Hf3NbC4 (space group Cmmm), Si substituting for C (next to 4 Hf and 2 Nb), 1 in 16
functional: HSE12s
average DOS within approximately ±0.4 eV of the Fermi level: 0.185 states/eV per atom

Ti2Nb2CN3 (space group P4mm)
functional: SCAN+rVV10
average DOS within approximately ±0.4 eV of the Fermi level: 0.424 states/eV per atom

calcium iridium aluminum silicide (CaIrAl4Si2) (space group P4/mmm), In_{Si} defect, 1-in-8 replacement
functional: DFT-LDA
average DOS within approximately ±0.4 eV of the Fermi level: 0.233 states/eV per atom

Cu3Au-type MnPt3, Mg_{Mn} defect, 1-in-8 replacement
functional: r2SCAN meta-GGA
average DOS within approximately ±0.4 eV of the Fermi level: 0.664 states/eV per atom
spin polarization near E_F: 12.40 %
net spin magnetization integrated over the cell: 30.4 Bohr magnetons
largest single-site spin moment (m_max): 3.991 Bohr magnetons

intermetallic Ti3Ga (space group Pm-3n), Ti_{Ga}^× defect, 32-atom simulation cell
functional: r2SCAN meta-GGA
average DOS within approximately ±0.4 eV of the Fermi level: 1.212 states/eV per atom

intermetallic Nb5In (space group P4/mmm), V_{Nb}^× defect (next to 14 Nb), 24-atom simulation cell
functional: HSE12
average DOS within approximately ±0.4 eV of the Fermi level: 0.650 states/eV per atom

intermetallic TaRhCu2Ni2 (space group Imm2)
functional: HSE06 hybrid DFT
average DOS within approximately ±0.4 eV of the Fermi level: 0.464 states/eV per atom
G_Hill: 90.09 GPa
E_Hill: 238.2 GPa
largest normal-mode wavenumber at the simulation cell's Brillouin-zone center: 414.5 1/cm
ΔE_mix vs. F-43m TaRhNi4 and F-43m TaRhCu4: 19.54 meV per atom
Hill-averaged Poisson ratio: 0.322

Ru6NiCu2Al5 (space group P4mm)
functional: MGGAC
average DOS within approximately ±0.4 eV of the Fermi level: 0.883 states/eV per atom

Au7CuSn8 (space group P-3m1), neutral Au vacancy (site 2 of 4), 48-atom cell
functional: r2SCAN+SOC
average DOS within approximately ±0.4 eV of the Fermi level: 0.346 states/eV per atom

D019 Ni3Sn, Be_{Sn} defect, 1-in-6 replacement
functional: r2SCAN meta-GGA
average DOS within approximately ±0.4 eV of the Fermi level: 0.956 states/eV per atom

intermetallic RuSn2 (space group I4/mcm), Ge_{Sn} defect, x_Ge = 25%
functional: r2SCAN meta-GGA
average DOS within approximately ±0.4 eV of the Fermi level: 0.596 states/eV per atom

intermetallic W5Mo7 (space group C2/m), Mn_{W} defect (next to 6 Mo and 2 W), 1-in-15 replacement
functional: r2SCAN meta-GGA
average DOS within approximately ±0.4 eV of the Fermi level: 0.516 states/eV per atom
spin polarization near E_F: 6.10 %
largest single-site spin moment (m_max): 3.388 Bohr magnetons

intermetallic ZrNbFe4 (space group F-43m)
functional: DFT (PBEsol)
average DOS within approximately ±0.4 eV of the Fermi level: 1.217 states/eV per atom
spin polarization near E_F: -15.08 %
largest single-site spin moment (m_max): 1.494 Bohr magnetons

Ti6VRh5 (space group C2/m)
functional: mBEEF
average DOS within approximately ±0.4 eV of the Fermi level: 0.850 states/eV per atom

intermetallic Rh2NiGa3 (space group P4/mmm), Al_{Ga} defect (14-fold site), 1-in-12 replacement
functional: OFR2
average DOS within approximately ±0.4 eV of the Fermi level: 0.453 states/eV per atom

Sc5Sn3 (space group P63/mcm), Ga substituting for Sn, 1 in 12
functional: r2SCAN meta-GGA
average DOS within approximately ±0.4 eV of the Fermi level: 0.652 states/eV per atom